Computed values

Formula	Symmetry	System	Theory	Remark	Surface energy per unit area [J/m2]
PtIn14Ge6S28	P-1	(0 0 1) facet	r2SCAN	-	0.23
MnCo7	Fm-3m	(331) surface	r2SCAN	-	2.61
TlCrGeSeS3	R-3	(001) surface	r2SCAN	-	0.06
Sr4Cd2As2Se3	P6_3/mmc	(0001) facet	r²SCAN+rVV10	-	0.67
cesium dimolybdate (Cs2Mo2O7)	P-1	(0 1 0) facet	r2SCAN	-	0.20
LuPd7	Fm-3m	(1 1 1) facet	r2SCAN	-	1.51
PtAg2	Immm	(0 1 0) facet	r²SCAN+rVV10	-	1.48
TlMg3Zn8Te12	P1	(0 0 1) facet	r2SCAN	-	0.26
In2SnO5	Pnma	(1 0 1) facet	r2SCAN	-	1.16
LaNd3Ag4Cl16	P-4	(1 0 3) facet	r²SCAN+rVV10	-	0.39
Li3CuHgZnSnSiS8	P2	(120) surface	r2SCAN	-	0.52
Sr2PbSnTe4	R-3m	(01-18) facet	r2SCAN	-	0.25
Ti3Ta5Ir8Cu3Si8	Amm2	(011) surface	r2SCAN	may be polar	2.17
LiCu3	P63/mmc	(10-11) surface	PBEsol	-	1.40
Th2U2Hf5P10	P-1	(-1 1 1) facet	r2SCAN	-	1.14
ZnAl31As31Po	Cm	(1 1 -1) facet	r2SCAN	-	0.83